formula; space group; system; functional; remark; result
m-HfO2; -; pair made of a Sn-on-Hf substitution and an O vacancy, ground-state configuration in each charge state; HSE06; not checked against measurements; "relaxation volume in charge state +2 with the Fermi level at the valence band maximum 0.1 Å³; trace of the relaxation volume tensor for q = +2, EF at the CBM 0.2 Å³; slope of defect formation energy vs. (001) biaxial tensile strain, charge state +2, Fermi level at VBM 45 meV/%; rate of change of formation energy with axial tensile strain, stress applied along [100] only, charge +2, electron chemical potential at the valence band maximum 44 meV/%"
C54 TiSi2; Fddd; Cd on Ti's site; RPBE; not checked against measurements; "defect relaxation volume 9.6 Å³; strain derivative of the formation energy under tensile biaxial strain in the (001) plane -109 meV/%; dE_f/dε (uniaxial stress ∥ [100], tensile ε > 0) -20 meV/%"
MgO; No. 225; Li-on-Mg substitution, ground-state configuration in each charge state; HSEsol; not checked against measurements; relaxation volume in charge state 0 0.1 Å³
diamond cubic Si; Fd-3m; Al on Si's site next to B on Si's site, in its lowest form at each charge; r²SCAN; -; "relaxation volume in charge state -1 with the Fermi level at the valence band maximum -12.2 Å³; trace of the relaxation volume tensor for q = -1, EF at the CBM -9.3 Å³; slope of defect formation energy vs. (001) biaxial tensile strain, charge state -1, Fermi level at VBM 93 meV/%; strain sensitivity of the defect formation energy under [110] uniaxial tensile stress, signed minimum over orientations (q = -1, Fermi level at VBM) 24 meV/%; formation energy change per unit tensile strain under [110] uniaxial stress, highest value over orientations, q = -1, EF at the valence band maximum 64 meV/%"
beta-Si3N4; P63/m; interstitial B, in the lowest form on its migration path; HSE06; not checked against measurements; "relaxation volume in charge state +1 with the Fermi level at the valence band maximum 6.5 Å³; trace of the relaxation volume tensor for q = +1, EF at the CBM 8.7 Å³"
Ge; No. 194; substitutional Ti on the Ge site at the I3 (T2) (0001) stacking fault, q = 0; r2SCAN (VASP); -; ΔV_rel at a site remote from the fault plane 7.3 Å³
Ni3Si; No. 221; diffusion of interstitial F, highest-energy TS for 3D migration, F coordination: 4 Ni + 2 Si; r²SCAN; rough, from a coarse k-mesh; defect relaxation volume 16.2 Å³
zinc-blende GaP; F-43m; P on Ga's site, in its lowest form at each charge; r²SCAN; not checked against measurements; "relaxation volume in charge state +1 with the Fermi level at the valence band maximum 0.8 Å³; trace of the relaxation volume tensor for q = +1, EF at the CBM -2.2 Å³; slope of defect formation energy vs. (001) biaxial tensile strain, charge state +1, Fermi level at VBM -5 meV/%; strain sensitivity of the defect formation energy under [110] uniaxial tensile stress, signed minimum over orientations (q = +1, Fermi level at VBM) -30 meV/%; formation energy change per unit tensile strain under [110] uniaxial stress, highest value over orientations, q = +1, EF at the valence band maximum 25 meV/%"
4H-SiC; -; pair made of a B-on-C substitution and a P-on-C substitution, ground-state configuration in each charge state; DD-r2SCAN; not checked against measurements; "relaxation volume in charge state +1 with the Fermi level at the valence band maximum 15.9 Å³; trace of the relaxation volume tensor for q = +1, EF at the CBM 16.4 Å³; slope of defect formation energy vs. (001) biaxial tensile strain, charge state +1, Fermi level at VBM -408 meV/%; strain sensitivity of the defect formation energy under [100] uniaxial tensile stress, signed minimum over orientations (q = +1, Fermi level at VBM) -206 meV/%; formation energy change per unit tensile strain under [100] uniaxial stress, highest value over orientations, q = +1, EF at the valence band maximum -87 meV/%"
zincblende Si0.5Ge0.5; No. 216; Cu-on-Si substitution, ordered alloy, lowest-energy configuration for each charge state; HSE06; "the spin is unsure; not checked against measurements"; "relaxation volume in charge state 0 -0.1 Å³; lower bound over defect orientations of the formation energy change per unit tensile biaxial strain in the (001) plane, defect charge 0 -18 meV/%; maximum dE_f/dε over defect orientations for biaxial tensile strain in the (001) plane, charge state 0 39 meV/%; lowest slope of formation energy vs. tensile strain among defect orientations, uniaxial stress along [110], charge 0 -16 meV/%; strain sensitivity of the defect formation energy under [110] uniaxial tensile stress, signed maximum over orientations (q = 0) 33 meV/%"
Al2Ti; No. 65; Ti antisite on the Al site, 2b Wyckoff site of Al, a shorter than b; r²SCAN; it's magnetic in only some functionals; "relaxation volume V_rel calculated with a supercell of 216 lattice sites 3.6 Å³; d_min(defect–Al) 2.78 Å; Bader charge on the Ti point-defect atom 0.77 e; Ti defect site moment along the supercell's total magnetic moment 0.81 μ_B"
InGaZnO4; No. 10; pair made of a N-on-O substitution and a N-on-O substitution, chemically ordered cations, lowest-energy relaxed structure in each charge state; DD-r2SCAN; not checked against measurements; "relaxation volume in charge state -1 with the Fermi level at the valence band maximum 3.7 Å³; trace of the relaxation volume tensor for q = -1, EF at the CBM 0.1 Å³"